Computed values

According to r²SCAN, Ag2Cu3 in R-3m (fixed Rh2Cu3 cell) has an electronic density of states near the Fermi level (within about 0.2 eV) of 0.261 states/eV per atom, a G_VRH of 57.31 GPa, an E_Hill of 158.3 GPa, a C11 of 331.4 GPa, a C12 of 188.1 GPa and a C13 of 156.3 GPa.
According to GGA-PBEsol, UNiGa in P-62m has an electronic density of states near the Fermi level (within about 0.2 eV) of 1.718 states/eV per atom, a spin polarisation in the vicinity of the Fermi level of 71.78 %, a G_VRH of 50.57 GPa, an E_Hill of 135.2 GPa, a C11 of 174.9 GPa and a C12 of 96.74 GPa.
According to r2SCAN+SOC, Ta2PtAl3 in R-3m has an electronic density of states near the Fermi level (within about 0.2 eV) of 0.411 states/eV per atom.
At the DFT-LDA level, YSe in P63mc shows an electronic density of states near the Fermi level (within about 0.2 eV) of 1.820 states/eV per atom and an average Fermi velocity of 1.624 10⁵ m/s.
At the MS-PBEl level, TiTaSe4 in C2/m shows an electronic density of states near the Fermi level (within about 0.2 eV) of 0.409 states/eV per atom.
At the GGA-PBEsol level, Ti2V2C3 in R3m (+2% equibiaxial strain in (0001), other strain components zero) shows an electronic density of states near the Fermi level (within about 0.2 eV) of 0.527 states/eV per atom, a strain energy of 12.79 meV/atom and a mean in-plane stress (negative in compression) of 9.841 GPa.
At the r²SCAN level, LaPdIn4Ga2 in P4/mmm shows an electronic density of states near the Fermi level (within about 0.2 eV) of 0.277 states/eV per atom.
According to GGA-PBEsol, CaLaAg in I4mm (on the lattice of CaLaZn) has an electronic density of states near the Fermi level (within about 0.2 eV) of 1.251 states/eV per atom, an average Fermi velocity of 2.924 10⁵ m/s, a G_VRH of 17.71 GPa, an E_Hill of 45.83 GPa, a C11 of 55.23 GPa and a C12 of 25.86 GPa.
According to GGA-PBEsol, Fe5Co2Pd in I-4m2 (biaxial ε_∥ = +1%, (001) plane) has an electronic density of states near the Fermi level (within about 0.2 eV) of 0.956 states/eV per atom, a spin polarisation in the vicinity of the Fermi level of -58.56 %, a max. atomic spin moment m_s of 2.666 μB, a strain energy of 0.867 meV/atom and a mean in-plane stress (negative in compression) of 1.500 GPa.
At the HSE06+D3(BJ) level, NbTaS2Se2 in C2/m shows an electronic density of states near the Fermi level (within about 0.2 eV) of 0.365 states/eV per atom.
According to GGA-PBEsol, Ag7Cu in R-3m (-3% biaxial strain in the (0001) plane) has an electronic density of states near the Fermi level (within about 0.2 eV) of 0.259 states/eV per atom and a mean in-plane stress (negative in compression) of -7.645 GPa.
According to r²SCAN, NiAgPd2In2 in P3m1 (+2% biaxial strain in the (11-20) plane) has an electronic density of states near the Fermi level (within about 0.2 eV) of 0.431 states/eV per atom, a strain energy of 7.741 meV/atom and a mean in-plane stress (negative in compression) of 3.548 GPa.